compound  space group  functional  length of lattice vector a [Å]  c [Å]
HfTa3Nb2N6  P3m1, #156  DFT-r2SCAN  2.982  16.77